Computed values

| formula | symmetry | functional | ΔH_mix relative to Cu2GaBSe4 (Ama2) and Cu2GaBS4 (Ama2) [meV atom⁻¹] |
|---|---|---|---|
| Cu2GaBSe2S2 | Ama2 | DFT-r2SCAN | 7.81 |